First-principles data

LiGaSi2O6 (Cc) by r²SCAN -> formation energy -2.65 eV/atom
Ca2Ir6Pt3B6 (C222) by r²SCAN -> formation energy -0.53 eV/atom
Cs2NaAgCl6 (Fm-3m) by r2SCAN+rVV10 -> formation energy -1.59 eV/atom
Ba4CaPtCd2 (Fmmm) by r²SCAN -> formation energy -0.41 eV/atom
alpha-AlAsO₄ by r²SCAN -> formation energy -2.17 eV/atom; vs experimental value: formation enthalpy = -1431.1 kJ/mol, or -2.4721 eV/atom (298.15 K)
Rb7Fe2F11 (C2/c) by r2SCAN+U -> formation energy -2.83 eV/atom
MgMnH₃ (Pm-3m) by r²SCAN -> formation energy -0.07 eV/atom
Ti₂Pt₂In (P4₂/mnm) by r²SCAN -> formation energy -0.87 eV/atom
wurtzite-stannite Ag₂HgGeS₄ by r2SCAN+rVV10 -> formation energy -0.28 eV/atom
Rb₃ScBr₆ (P-31c) by GGA-PBE -> formation energy -1.79 eV/atom
Ba₂TiReO₆ (P2₁/m) by r2SCAN+U -> formation energy -2.75 eV/atom
Mn₂TlAsTe (Cmcm) by r2SCAN+rVV10 -> formation energy -0.40 eV/atom